Calculated properties

At the r2SCAN+rVV10 level, the removal of one surface atom as TaO2(g) on initially bare cubic TaN(100), after replacing 5.2 N per nm² by 2 O each (periodic surface cell, 0.77 nm² in area) (remark: not checked against measurements; a rebuilt layer, which a real surface needn't reach; an upper bound; r2SCAN+rVV10's magnetism here may be an artefact; the slab may be too thin; the starting surface has a lower form) shows a removal energy of the most easily removed site found, with surface species providing any ligands of 9.86 eV.
At the r2SCAN+rVV10 level, the removal of one surface atom as SiCl4(g) on amorphous Si2N2O with 1.7 NH2, 3.4 OH and 3.4 NH per nm², after adsorbing 5.1 HCl per nm² (1.18 nm² cell) (remark: not checked against measurements; a rebuilt layer, which a real surface needn't reach; an upper bound; one patch of a glass that a learned potential made; the starting surface has a lower form) shows a removal energy of the most easily removed site found, with surface species providing any ligands of 8.19 eV.
According to r2SCAN+rVV10, the removal of one surface atom as WOCl4(g) on (2×1) O/W(110) surface (1/2 ML O in 3-fold hollows) with an additional 14.2 adsorbed Cl per nm² (periodic surface cell, 1.13 nm² in area) (remark: not checked against measurements; a rebuilt layer, which a real surface needn't reach; an upper bound) has a removal energy of the most easily removed site found, with surface species providing any ligands of 2.17 eV.
According to r2SCAN+rVV10, the removal of one surface atom as NiO(g) on initially bare NiSi(010), in the setting Pnma, whose b is the shortest axis, after adsorbing 3.5 O per nm² (1.13 nm² cell) (remark: not checked against measurements; a rebuilt layer, which a real surface needn't reach; an upper bound; the starting surface has a lower form) has a removal energy of the most easily removed site found, with surface species providing any ligands of 8.41 eV.
At the HSE06//r2SCAN+rVV10 level, the removal of one surface atom as SiCl4(g) on α-quartz SiO2(10-10) with 7.6 vicinal silanols per nm², after replacing 5.3 OH per nm² by Cl (1.31 nm² cell) (remark: not checked against measurements; an upper bound) shows a removal energy of the most easily removed site found, with surface species providing any ligands of 6.27 eV.
According to r2SCAN+rVV10, the removal of one surface atom as AsF3(g) on F-covered GaAs(110) at a coverage of 4.4 F atoms/nm², starting from the clean surface (periodic surface cell, 1.35 nm² in area) (remark: not checked against measurements; a rebuilt layer, which a real surface needn't reach; an upper bound) has a removal energy of the most easily removed site found, with surface species providing any ligands of 4.73 eV.
According to rev-vdW-DF2//r2SCAN+rVV10, the removal of one surface atom as NO(g) on initially bare ZrN(100) with 9.5 N per 100 Å² replaced by O (periodic surface cell, 0.84 nm² in area) (remark: not checked against measurements; an upper bound) has a removal energy of the most easily removed site found, with surface species providing any ligands of 9.81 eV.
At the RPBE//r2SCAN+rVV10 level, the removal of one surface atom as TiF4(g) on restructured pre-fluorinated rutile TiO<sub>2</sub>(110) carrying terminal and bridge-bonded F, following adsorption of 5.2 HF molecules per nm² (periodic surface cell, 1.15 nm² in area) (remark: not checked against measurements; a rebuilt layer, which a real surface needn't reach; an upper bound; sensitive to the slab's thickness) shows a removal energy of the most easily removed site found, with surface species providing any ligands of 0.03 eV.
According to rev-vdW-DF2//r2SCAN+rVV10, the removal of one surface atom as GeCl(g) on Ge(100)-(2×1) slab, one OH plus one H per dimer, every OH on the same row side, after Cl substitution of 2.3 OH per square nanometre (periodic surface cell, 1.28 nm² in area) (remark: not checked against measurements; an upper bound) has a removal energy of the most easily removed site found, with surface species providing any ligands of 4.09 eV.
According to rev-vdW-DF2//r2SCAN+rVV10, the removal of one surface atom as GaCl3(g) on initially clean a-InGaZnO<sub>4</sub> after O → 2 Cl exchange at 6.0 O sites per nm² (periodic surface cell, 1.16 nm² in area) (remark: not checked against measurements; a rebuilt layer, which a real surface needn't reach; an upper bound; one patch of a glass that a learned potential made) has a removal energy of the most easily removed site found, with surface species providing any ligands of 0.68 eV.
According to RPBE//r2SCAN+rVV10, the removal of one surface atom as AlF3(g) on AlN(0001) carrying 0.75 F per outermost Al atom, with 2.0 N/nm² each replaced by 3 F (periodic surface cell, 1.00 nm² in area) (remark: not checked against measurements; a rebuilt layer, which a real surface needn't reach; an upper bound; the polar slab has an unscreened field) has a removal energy of the most easily removed site found, with surface species providing any ligands of 2.35 eV.
According to r2SCAN+rVV10, the removal of one surface atom as RuI3(g) on Ru(10-10) slab, initially bare, with I surface coverage of 6.5 atoms per square nanometre (periodic surface cell, 0.92 nm² in area) (remark: not checked against measurements; an upper bound; its electronic state is in doubt; r2SCAN+rVV10's magnetism here may be an artefact) has a removal energy of the most easily removed site found, with surface species providing any ligands of 9.36 eV.
At the HSE06//r2SCAN+rVV10 level, the removal of one surface atom as AlF3(g) on originally bare (1-102) face of alpha-Al<sub>2</sub>O<sub>3</sub> with 1.6 oxygen atoms removed per square nanometer and 2 F put in place of each (periodic surface cell, 1.22 nm² in area) (remark: not checked against measurements; a rebuilt layer, which a real surface needn't reach; an upper bound) shows a removal energy of the most easily removed site found, with surface species providing any ligands of 6.30 eV.
According to HSE06//r2SCAN+rVV10, the removal of one surface atom as SiF2(g) on Si(110), with one H on each top Si atom, after adsorbing 1.6 HF per nm² (1.25 nm² cell) (remark: not checked against measurements; a rebuilt layer, which a real surface needn't reach; an upper bound) has a removal energy of the most easily removed site found, with surface species providing any ligands of 1.47 eV.
According to HSE06//r2SCAN+rVV10, the removal of one surface atom as NH3(g) on β-Si<sub>3</sub>N<sub>4</sub>(10-10) terminated with 4.5 NH<sub>2</sub> and 4.5 NH per nm², at an adsorbed HCl coverage of 6.0 per nm² (periodic surface cell, 1.32 nm² in area) (remark: not checked against measurements; an upper bound) has a removal energy of the most easily removed site found, with surface species providing any ligands of 0.98 eV.
At the rev-vdW-DF2//r2SCAN+rVV10 level, the removal of one surface atom as PdO(g) on Pd(111) slab, initially bare, with O surface coverage of 1.3 atoms per square nanometre (periodic surface cell, 0.79 nm² in area) (remark: not checked against measurements; an upper bound; its electronic state is in doubt; r2SCAN+rVV10's magnetism here may be an artefact) shows a removal energy of the most easily removed site found, with surface species providing any ligands of 6.09 eV.
According to r2SCAN+rVV10, the removal of one surface atom as Ag(g) on initially bare Ag(111), after adsorbing 10.4 F per nm² (0.86 nm² cell) (remark: not checked against measurements; a rebuilt layer, which a real surface needn't reach; an upper bound) has a removal energy of the most easily removed site found, with surface species providing any ligands of 3.44 eV.
At the rev-vdW-DF2//r2SCAN+rVV10 level, the removal of one surface atom as TiBr3(g) on Br-covered (11.5 per nm²) rearranged C54-TiSi<sub>2</sub>(001), starting from the bare surface (periodic surface cell, 1.57 nm² in area) (remark: not checked against measurements; a rebuilt layer, which a real surface needn't reach; an upper bound) shows a removal energy of the most easily removed site found, with surface species providing any ligands of 2.02 eV.
At the RPBE//r2SCAN+rVV10 level, the removal of one surface atom as WO2F2(g) on initially bare m-WO<sub>3</sub>(001) after adsorption of 3.7 HF/nm² (periodic surface cell, 1.08 nm² in area) (remark: not checked against measurements; an upper bound) shows a removal energy of the most easily removed site found, with surface species providing any ligands of 0.92 eV.
At the RPBE//r2SCAN+rVV10 level, the removal of one surface atom as IrF6(g) on Ir(111) carrying 0.25 ML fcc-site O in a (2×2) overlayer, with 23.6 F atoms per nm² adsorbed (periodic surface cell, 1.02 nm² in area) (remark: not checked against measurements; a rebuilt layer, which a real surface needn't reach; an upper bound) shows a removal energy of the most easily removed site found, with surface species providing any ligands of -0.38 eV.
According to rev-vdW-DF2//r2SCAN+rVV10, the removal of one surface atom as SiCl(g) on initially adsorbate-free p(2×2) buckled-dimer Si<sub>0.5</sub>Ge<sub>0.5</sub>(100), bearing 6.5 adsorbed Cl atoms per nm² (periodic surface cell, 1.23 nm² in area) (remark: not checked against measurements; an upper bound; one random arrangement of the alloy) has a removal energy of the most easily removed site found, with surface species providing any ligands of 4.82 eV.
According to r2SCAN+rVV10, the removal of one surface atom as Ta(g) on initially bare Ta(110), after adsorbing 1.1 O per nm² (0.92 nm² cell) (remark: not checked against measurements; an upper bound) has a removal energy of the most easily removed site found, with surface species providing any ligands of 9.41 eV.
At the HSE06//r2SCAN+rVV10 level, the removal of one surface atom as SrCl2(g) on hydroxylated tetragonal SrTiO<sub>3</sub>(001) surface with SrO termination in reconstructed form, carrying OH that bridge two Sr and lattice OH, after 5.0 OH per nm² were exchanged for Cl (periodic surface cell, 1.21 nm² in area) (remark: not checked against measurements; a rebuilt layer, which a real surface needn't reach; an upper bound) shows a removal energy of the most easily removed site found, with surface species providing any ligands of 3.18 eV.
At the rev-vdW-DF2//r2SCAN+rVV10 level, the removal of one surface atom as HfF4(g) on fluorinated monoclinic HfO<sub>2</sub> (001) slab, 7.6 bridging F per nm², 1.9 O per nm² replaced by 2 F each (periodic surface cell, 1.05 nm² in area) (remark: not checked against measurements; a rebuilt layer, which a real surface needn't reach; an upper bound; the starting surface has a lower form) shows a removal energy of the most easily removed site found, with surface species providing any ligands of 4.34 eV.
According to r2SCAN+rVV10, the removal of one surface atom as AuI(g) on initially bare Au(100), after adsorbing 0.7 I per nm² (1.34 nm² cell) (remark: not checked against measurements; an upper bound) has a removal energy of the most easily removed site found, with surface species providing any ligands of 4.04 eV.
At the r2SCAN+rVV10 level, the removal of one surface atom as NbI3(g) on initially bare Nb(110), after adsorbing 4.3 I per nm² (0.92 nm² cell) (remark: not checked against measurements; an upper bound) shows a removal energy of the most easily removed site found, with surface species providing any ligands of 10.26 eV.
According to r2SCAN+rVV10, the removal of one surface atom as NO(g) on initially bare NbN(100), after replacing 7.7 N per nm² by O (0.78 nm² cell) (remark: not checked against measurements; a rebuilt layer, which a real surface needn't reach; an upper bound) has a removal energy of the most easily removed site found, with surface species providing any ligands of 9.37 eV.
At the r2SCAN+rVV10 level, the removal of one surface atom as SiI(g) on 4H-SiC(0001)–H (one H per topmost Si) after I substitution at 6.1 sites per nm² (periodic surface cell, 0.98 nm² in area) (remark: not checked against measurements; an upper bound; on the hexagonally stacked one of this polytype's two terraces) shows a removal energy of the most easily removed site found, with surface species providing any ligands of 8.19 eV.
According to r2SCAN+rVV10, the removal of one surface atom as InO(g) on O-covered InP(110) at a coverage of 16.3 O atoms/nm², starting from the clean surface (periodic surface cell, 1.47 nm² in area) (remark: not checked against measurements; a rebuilt layer, which a real surface needn't reach; an upper bound) has a removal energy of the most easily removed site found, with surface species providing any ligands of 8.13 eV.
According to RPBE//r2SCAN+rVV10, the removal of one surface atom as SiCl4(g) on Cl-covered CoSi<sub>2</sub>(111), Si-Co-Si trilayer terminated (12.8 Cl per nm², starting from the bare surface) (periodic surface cell, 1.10 nm² in area) (remark: not checked against measurements; a rebuilt layer, which a real surface needn't reach; an upper bound) has a removal energy of the most easily removed site found, with surface species providing any ligands of -0.67 eV.
At the rev-vdW-DF2//r2SCAN+rVV10 level, the removal of one surface atom as H2O(g) on rearranged form of bare monoclinic ZrO2(001), after adsorbing 11.2 HF per nm² (1.07 nm² cell) (remark: not checked against measurements; a rebuilt layer, which a real surface needn't reach; an upper bound) shows a removal energy of the most easily removed site found, with surface species providing any ligands of 0.84 eV.
According to RPBE//r2SCAN+rVV10, the removal of one surface atom as GaCl3(g) on Cl-substituted GaN(0001) (5.7 OH replaced per nm², top Ga initially 75% OH-capped and 25% H<sub>2</sub>O-capped) (periodic surface cell, 1.05 nm² in area) (remark: not checked against measurements; a rebuilt layer, which a real surface needn't reach; an upper bound; the polar slab has an unscreened field; the starting surface has a lower form) has a removal energy of the most easily removed site found, with surface species providing any ligands of 4.04 eV.